## CrNbRuSe6 in C2/m
r2SCAN+rVV10 results
ΔHf: -0.69 eV atom⁻¹

## Be4Co3Al5O16 in Pm
r2SCAN+U results
ΔHf: -2.70 eV atom⁻¹